Compound  Symmetry  Theory  Polycrystalline transverse sound velocity [km/s]  ΘD (elastic) [K]
rhombohedral FeCoNi3  R3m  PBEsol  3.415  517.5
monoclinic Pb6S2TeSe3  Cm  r2SCAN  1.794  192.2
rhombohedral LaSc3O6  R3  PBEsol  3.807  545.9
Ag7CuAu  Cm  EAM (force field)  1.695  223.2